DFT results

Fe2IrCo2NiGa2 [P-4m2] by PBEsol => lowest optical phonon at the zone centre (negative if imaginary) 118.7 cm⁻¹
tetragonal TaTi$_5$Co$_2$ [P$\bar{4}$m2] by EAM (force field) => lowest optical phonon at the zone centre (negative if imaginary) 58.54 cm⁻¹